When monoclinic H1 In1 Li2 O8 P2 in No. 4 is calculated with r2SCAN, the per-atom electron population of the occupied P(3p) states is 1.1, the P 3p-band center vs. VBM (occupied states) is -4.85 eV, the per-atom electron population of the occupied O(2p) states is 5.1 and the O 2p-band center vs. VBM (occupied states) is -2.60 eV.
We ran r2SCAN on La2Ir2Al in C2/c and found that its compression modulus is 105 GPa.
We ran r2SCAN+U+rVV10 on monoclinic Br6 Cs2 Cu2 Li1 in No. 12 and found that its E above hull is 23 meV/atom and its density ρ is 4.43 g/cm3.
When tetragonal Ga2 In1 Sr5 in No. 140 is calculated with r2SCAN (remark: metallic, and in good metals electrons carry most of the heat), the bulk modulus divided by modulus of rigidity is 1.81, the P-wave velocity V<sub>P</sub> is 3.37 km/s, the transverse speed of sound is 1.90 km/s, the mean sound velocity v<sub>m</sub> is 2.12 km/s, the T<sub>D</sub> is 189 K and the minimum lattice contribution to the thermal conductivity is 0.36 W/m·K.